{"formula": "lanthanum bismuth oxide (La3BiO6)", "sg": "#11", "xc": "DFT (r2SCAN)", "first-step weight loss due to O2 release [%]": 3.3}